Simulation summary

Pd2BiTe (P-6m2) / r2SCAN / atomic volume: 22 Å³ per atom